single Bi atom on free-standing ML 1T-SnS₂ with a top-bottom S vacancy pair at the shortest possible separation, saddle-point geometry for through-sheet diffusion
functional: r2SCAN+rVV10
shortest bismuth–sulfur distance: 2.84 angstrom